First-principles data

Calculations on interstitial H near the interface of amorphous Al2O3 on β-Ga2O3(-201) (5.3 Å into the amorphous Al2O3 from interface 1, bonded to 1 O at charge +1, bonded to 2 Al at charge -1) with r2SCAN (remark: one site in one model; one charge is only metastable; the same calculation in HSE06 missed its lab check) yield a (+1/0) charge transition level above the VBM of β-Ga2O3 of 5.51 eV and a (+1/-1) charge transition level above the VBM of β-Ga2O3 of 3.59 eV.